- NbMo3Se8 [Pmm2, #25]: GFN1-xTB (tight binding) (remark: doubtful: it relaxed to a cell whose proportions differ from the given one's by over 8%) average DOS within approximately ±0.4 eV of the Fermi level 0.318 states/eV per atom